DFT results

Mo2AlC MAX phase (P63/mmc, no. 194) was studied in LDA (remark: doubtful: it includes the strain energy of another functional's geometry), where its formation energy equals -0.18 eV/atom.
ordered In0.6Al0.4P0.4Sb0.6 (Imm2, no. 44) was studied in TPSS (remark: doubtful: it includes the strain energy of another functional's geometry), where its formation energy equals -0.16 eV/atom.